DFT results

crystal	case	theory	remark	result
gas-phase reaction BF3(PH3) → BF3 + PH3	-	ωB97M(2)//PBE0-D3(BJ)	this method missed its lab check; a ligand is only loosely held	bond dissociation enthalpy at 298 K 8.5 kJ/mol
fluorinated monoclinic ZrO2(-111), with 18.0 F per nm²	etch step *ZrF4 + *O + HF(g) + HF(g) → *ZrF4-F + *O-H + HF(g) (HF splitting its H-F bond over ZrF4 and O, with a second HF as the proton's relay), at a site with one Zr that starts bonded to O at 1.97, O at 1.99, O at 2.24, F at 2.02, F at 2.07, F at 2.16 and F at 2.36 Å, 1.33 nm² cell	r²SCAN+rVV10	not checked against measurements; the surface is metastable, as it has a lower form	activation barrier (from the adsorbed state) 1.17 eV; transition-state energy (relative to the separated reactants) -0.17 eV; reverse barrier (from the adsorbed products) 0.03 eV; overall barrier (largest rise from any state to a later one, desorption included) 1.69 eV
gaseous Si(allyl)(OMe)3	name: (allyl)trimethoxysilane	binary-encounter-Bethe (BEB) theory on Hartree-Fock orbitals with an ωB97M-V threshold	not checked against measurements	total electron-impact ionization cross section at 70 eV 21.8 Å²; total electron-impact ionization cross section at 100 eV 21.7 Å²; total electron-impact ionization cross section at 200 eV 17.7 Å²; total electron-impact ionization cross section at 500 eV 10.6 Å²; total electron-impact ionization cross section at 1000 eV 6.50 Å²
F at the Mo(110)/β-Si₃N₄(0001) coincidence interface	solute coverage 1 atom per 1.05 nm², 15:2 coincidence cell, 19.5° rotation, Si₃N₄ strained 3.6% and 1.5%	RPBE	the same calculation in r2SCAN missed its lab check; an idealized interface, with no sites tried inside the Si3N4; a lower, rearranged form isn't counted; the fracture surfaces are metastable	Rice-Wang change in the work of separation per solute atom (negative if embrittling) (solute on the Mo fracture surface) -0.96 eV
amorphous InGaZnO₄ with 6.9 OH groups/nm²	surface In atom (bonded to 4 O, and to 2 F of the adsorbate; 1.3 Å below the adsorbate-free surface's top heavy atom) beside intact adsorbed MoF6, coverage = 0.86/nm2	PBEsol ΔSCF on r²SCAN+rVV10 geometries	its lab check passed, but had no case like this; one small patch, and a learned potential made the glass; the surface is metastable, as it has a lower form; at best metastable, as a reacted form is lower; a bond of the surface opens	core-level In 3d5/2 binding-energy shift (relative to the substrate's own line) 0.70 eV
tetragonal Ni₂BaAs₂	structure optimized with r2SCAN	PBEsol + Boltzmann transport with a constant mean free path	not checked against measurements	transverse orbital magnetoresistance Δρ/ρ (averaged over three axes, with field times mean free path at 100 T nm) 1.1 %; transverse orbital magnetoresistance Δρ/ρ (averaged over three axes, with field times mean free path at 1000 T nm) 36 %; longitudinal orbital magnetoresistance Δρ/ρ (averaged over three axes, with field times mean free path at 100 T nm) 0.26 %; longitudinal orbital magnetoresistance Δρ/ρ (averaged over three axes, with field times mean free path at 1000 T nm) 8.6 %
corundum (alumina)	Os on the Al site (Os_Al), μ_tot(q = +3) = 2 μB, μ_tot(q = +2) = 3 μB	HISS	such values missed their lab check	vertical emission energy if radiative (electron capture at charge +3) 7.86 eV; vertical photoionization energy (hole release from charge +3) 1.59 eV
bare Ru(0001)	Si atom (in Cl2Si; bonded to 2 Cl, and to 3 Ru of the surface) of reacted SiH2Cl2 (split into Cl2Si (on Ru) and 2 × H (on Ru)), coverage 0.99 per nm²	RPBE ΔSCF on r²SCAN+rVV10 geometries	its lab check passed, but had no case like this; other products may be lower	core-level Si 2p3/2 binding energy (from the Fermi level, calibrated to one measured line) 100.20 eV
layered hexagonal (held flat) Al0.75Sc0.25N with In on 16.7% of the cation sites	stress-free, one quasi-random Al28Sc12In8N48 cell	HSE06 on r²SCAN+rVV10 geometries	this method missed its lab check	calculated band gap (counting any defect levels) 3.15 eV
Cl-covered Si(001)-2×1, with one Ge atom just under the site	reaction H(g) + Cl* → HCl(g) (abstraction by a radical) at a surface Si atom, 2.36 nm² cell	HSE06-D3(BJ)//r²SCAN+rVV10	r2SCAN+rVV10 missed its lab check on barriers	activation barrier (from the adsorbed state) 0.36 eV; transition-state energy (relative to the separated reactants) 0.35 eV; reverse barrier (from the adsorbed products) 0.89 eV; overall barrier (largest rise from any state to a later one, desorption included) 0.36 eV
MoCl₄* + SiI₃* → MoCl₃* + SiClI₃* on tetragonal MoSi₂(112) (Si termination)	-	harmonic transition-state theory on r²SCAN+rVV10//rev-vdW-DF2	the same calculation in rev-vdW-DF2 missed its lab check on barriers; the surface itself rearranges; further bonds break past the saddle	log10 of the forward rate constant in s⁻¹ (200 °C, per site at unit coverages) 6.3; log10 of the forward rate constant in s⁻¹ (300 °C, per site at unit coverages) 7.4; log10 of the forward rate constant in s⁻¹ (400 °C, per site at unit coverages) 8.2
CCHCH₂CCCHCHC on Ir(211)	-	rev-vdW-DF2	-	net Bader charge on the adsorbate -0.99 e; work function change on adsorption (one adsorbate per 1.09 nm²) -0.90 eV; highest harmonic wavenumber of the adsorbate 3054 cm-1